| crystal | space group | case | method | remark | result |
|---|---|---|---|---|---|
| polar orthorhombic HfO2 | Pca21 | C–C complex (C(O)–C(O)), charge -1, spin 1/2, on the O site with 4 Hf at a mean 2.18 Å and the O site with 4 Hf at a mean 2.18 Å, about C1 symmetry, nucleus: Hf with 6 O at 2.04 to 2.26 Å and 1 C at 2.45 Å, 3.55 Å from the atom with the most spin, mean of 2 alike | HSE06 hybrid DFT | hardly checked against measurements for such a metal; the electron may be partly the host's own; the orbital term is left out, and may be large; the isotropic part lacks core polarization | isotropic hyperfine coupling constant of ¹⁷⁷Hf 85.4 MHz; ¹⁷⁷Hf anisotropic hyperfine parameter b (A∥ = a + 2b) 5.80 MHz |
| CoSi2 | Fm-3m | free-standing 1.13 nm thick (110) film, 6 atomic layers, with 5 H atoms/nm² adsorbed in an ordered layer on the top face, 300 K, current along [1-10] | PBEsol on rescaled r²SCAN geometries | not checked against measurements | Sharvin conductance per unit width 9.86 G₀/nm; ballistic conductance per unit area 0.678 ×10¹⁵ S/m²; conductance per unit cross section relative to bulk in the ballistic limit 0.843; conductivity relative to bulk at the same constant relaxation time 0.618; ballistic conductance relative to the clean film along the same crystal direction 1.03 |
| clean GaN(10-10) surface | - | ordered monolayer of the phosphonic acid C12H24F3O3P (R-PO(OH)2 → RPO3H* + H*, R = 12,12,12-trifluorododecyl, H* on a surface anion) | r²SCAN+rVV10 on rev-vdW-DF2 geometries | not checked against measurements; a small difference, which magnifies errors; at one density or more, protons moved, so the layer isn't quite the equation's product | energy change per molecule added on taking the packing density from 2.43 to 3.04 per nm² (negative if energy is released) -6.8 eV; energy change per molecule added on taking the packing density from 3.04 to 4.06 per nm² (negative if energy is released) -2.7 eV |
| MgO | - | interstitial Co (Co(i)) diffusion, path: the lowest for long-range travel, charge +1 | GGA-PBEsol | a rival form or path lies close; not checked against measurements | volume of migration, defined as +∂Em/∂p 0.5 Å³ |
| HCHO* → CH2* + O* on Ru(0001) with 0.6 p-cymene molecules per nm² preadsorbed | - | 1.59 nm² cell, cymene: p-cymene | r²SCAN+rVV10//rev-vdW-DF2 | the same calculation in rev-vdW-DF2 missed its lab check on clean surfaces' barriers; any barrier to entering the layer is left out | transition-state level on the energy profile, with the gas-phase reactant as zero -0.66 eV |
| (101) surface of α-cristobalite SiO2 with a single-silanol density of 4.9 nm⁻² | - | Si atom (in a molecule with no bond to the surface; bonded to 2 H and 2 N) of intact adsorbed SiH2(NMe2)2, areal coverage of 0.61 per square nanometer | PBEsol ΔSCF on r²SCAN+rVV10 geometries | its lab check passed, but had no case like this | Si 2p3/2 binding energy (referenced to the vacuum level of the adsorbate-free surface, calibrated to one measured line) 106.74 eV; Si 2p3/2 core-level shift with respect to the substrate line -1.66 eV |
| Ta2C | P-3m1 | Cr diffusing by the vacancy mechanism, replacing tantalum, with a tantalum-site vacancy as its partner | optB86b-vdW on r²SCAN geometries | not checked against measurements | solute–vacancy binding enthalpy at 0 K (positive when the pair is bound) 0.13 eV |
| 4H-SiC | - | complex of Cl on the C site and vanadium on the Si site, on the quasi-cubic site of C and the quasi-cubic site of Si, net spin 3 μB at charge +1 and 2 μB at charge 0 | HISS | the spin is unsure; a lower electronic state was found; such values missed their lab check | vertical transition energy for radiative electron capture, initial charge state +1 0.21 eV; optical ionization energy (vertical) for electron detrapping from charge 0 1.17 eV; vertical photoluminescence energy for hole capture at charge 0 2.51 eV; optical ionization energy (vertical) for hole detrapping from charge +1 3.47 eV |